Crystal & Symmetry & Theory & Formation energy [eV/atom] & measured \\
\hline
VMnSb & P-62m & r2SCAN & -0.06 & - \\
RhHoO$_3$ perovskite & - & PBE & -2.17 & - \\
Sc$_2$NaI$_6$ & P3, trigonal & r²SCAN+rVV10 & -1.42 & - \\
Ac$_2$CaS$_4$ & Pbam, orthorhombic & r2SCAN & -2.45 & - \\
AgCl & R3m, rhombohedral & r2SCAN & -0.61 & AgCl (chlorargyrite, Fm-3m): formation enthalpy -127.1 kJ/mol (298.15 K) \\
AgP3H6 & I212121 & r2SCAN & 0.00 & - \\
Rh4GeTe7 & R3 & optB86b-vdW & -0.40 & - \\
Al$_4$MgPr & F-43m, cubic & r²SCAN+rVV10 & -0.22 & - \\
VBaO$_3$ & P6$_3$/mmc, hexagonal & r2SCAN & -2.92 & - \\
Y2PtTe2 & R-3m & r²SCAN+rVV10 & -1.17 & - \\
Ti$_3$ScH$_6$ & R-3m, rhombohedral & PBE & -0.47 & - \\
TmPd2Si & Pnma & r2SCAN & -1.03 & - \\
lithiated spinel VLiO$_2$ & - & r2SCAN & -2.54 & - \\
IrKF$_6$ & R-3, rhombohedral & r2SCAN & -2.14 & - \\
Mo$_8$Cu$_4$Gd$_4$K$_7$O$_{40}$ & P1, triclinic & r2SCAN & -2.21 & - \\
CaAl2Se4 & Ama2 & r²SCAN+rVV10 & -1.39 & - \\